Calculated properties

Crystal	Symmetry	Case	Method	Result
3R-MoSSe	R3m	-1% uniaxial strain along [11-20]	PBE+D3(BJ)	static εr 14
tetragonal lead zirconate titanate 50/50	I4/m	+2.4% biaxial strain in the (001) plane, other dimensions held	GGA-PBEsol	strain energy 16.58 meV atom⁻¹; mean biaxial stress (tension positive) 8.219 GPa